DFT results

unsupported 6-cation-layer (100) slab cleaved from ferroelectric o-ZrO2 (Pca21), polar along c, each face carrying 1 NH in place of 1 O per 26 Å² | r2SCAN+rVV10 (remark: the same calculation in HSE06 missed its lab check; sensitive to the arrangement of H; the k-mesh can miss a band edge) | ionisation energy (from the bulk band edge, mean of both faces): 6.76 eV
unsupported 10-cation-layer (101) slab cleaved from ferroelectric o-HfO2 (Pca21), without surface passivation, polar axis along [001] | r2SCAN+rVV10 (remark: not checked against measurements; it may have no barrier to the lower form; only metastable; the k-mesh can miss a band edge) | ionisation energy (polarization's positive face): 3.20 eV | ionisation energy (polarization's negative face): 6.76 eV | electron affinity (polarization's positive face): 1.62 eV | electron affinity (polarization's negative face): 5.18 eV | calculated band gap (counting any surface states): 1.58 eV
a free-standing (011) film of 6 cation layers cut from monoclinic (P21/c) Hf0.5Zr0.5O2, Hf and Zr in alternate planes, bare | r2SCAN+rVV10 (remark: the same calculation in HSE06 missed its lab check; the k-mesh can miss a band edge) | ionisation energy (from the bulk band edge, mean of both faces): 6.31 eV